{"formula": "rhombohedral ordered In0.5Ga1.5O3", "sg": "R3", "case": "neutral In on the Ga site (site 2 of 3), 40-atom cell", "xc": "PBEsol", "mean outward displacement of first-shell atoms from the defect site [Å]": 0.113, "max. displacement of host atoms [Å]": 0.155}
{"formula": "cubic Nb4Co4Sn3Pb", "sg": "P-43m", "case": "substitutional Bi impurity at the Sn site, 1 in 6", "xc": "PBEsol", "remark": "doubtful", "net magnetic moment of the simulation cell (spin only) [μ_B]": 0.363, "largest on-site spin moment [μ_B]": 0.039}
{"formula": "GeSi3C3Sn", "sg": "Pm", "xc": "r²SCAN", "length of lattice vector a [Å]": 5.920, "unit cell dimension b [Å]": 3.369, "length of lattice vector c [Å]": 11.24, "mass density [g/cm³]": 4.615, "mean NN distance [Å]": 1.982, "β (conventional cell) [degrees]": 90.03}
{"formula": "tetragonal NaAgLi2S2", "sg": "P-4m2", "xc": "HSEsol", "remark": "doubtful: it includes the strain energy of another functional's geometry", "ΔH_mix relative to NaLiS (F-43m) and AgLiS (F-43m) [meV per atom]": 2.304}
{"formula": "W2Re2S4Te3Se", "sg": "Pm", "xc": "r2SCAN+rVV10", "remark": "doubtful: it includes the strain energy of another functional's geometry", "ΔH_mix relative to WReS2Se2 (Pm) and WReS2Te2 (Pm) [meV per atom]": -0.637}
{"formula": "InTiF4", "sg": "P-43m", "case": "Pb substituting for In, 1 in 4", "xc": "PBEsol", "net magnetic moment of the simulation cell (spin only) [μ_B]": 5.002}
{"formula": "trigonal WSeTe", "sg": "P-3m1", "case": "2D form, 4 layers", "xc": "GLLB-SC", "calculated energy gap [eV]": 1.2}
{"formula": "trigonal Al2GaB3N3P3(10-10) slab", "sg": "P31m", "case": "9.6 Å film", "xc": "r²SCAN", "ionization potential [eV]": 5.2}
{"formula": "rhombohedral ordered In0.5Al1.5O3", "sg": "R3", "case": "neutral vacant O site (4-fold site), 40-atom cell, from the pure elements", "xc": "PBEsol", "energy of formation [eV]": 4.8}
{"formula": "cubic ordered Mg0.75Cd0.25O", "sg": "Pm-3m", "xc": "HSE06@PBE", "calculated width of the largest electronic gap close to EF [eV]": 2.679, "calculated energy gap between occupied and unoccupied states [eV]": 2.679}
{"formula": "rock-salt NaBr", "sg": "Fm-3m", "case": "(110) surface, 8.4 Å film", "xc": "PBE", "ionization potential [eV]": 6.0}
{"formula": "BiSbTe3", "sg": "P2/m", "case": "sheet, 2 layers", "xc": "HSE06@PBE", "EA [eV]": 4.2}
{"formula": "monoclinic Ga4P2NAs", "sg": "Pm", "xc": "r²SCAN", "average DOS within approximately ±0.4 eV of the Fermi level [states/eV per atom]": 0.017}
{"formula": "trigonal IrCo3Ru2", "sg": "P-3m1", "xc": "PBEsol", "average DOS within approximately ±0.2 eV of the Fermi level [states/eV per atom]": 1.119, "near-EF spin polarization [%]": -32.47, "largest on-site spin moment [μ_B]": 1.743}
{"formula": "orthorhombic ordered Cd0.5Zn1.5SO", "sg": "Amm2", "xc": "PBEsol", "CBM effective mass [m_e]": 0.15}
{"formula": "monoclinic Ni3Ga2Sb2", "sg": "C2/m", "xc": "MACE-MPA-0 (machine-learned potential)", "G_Hill [GPa]": 28.79, "VRH Young's modulus [GPa]": 76.28}